1. R3m NiS(02-21) on P63/m LaBr3(11-20): r2SCAN+rVV10 (remark: this method failed a lab check: work of separation) work of separation 0.22 J/m²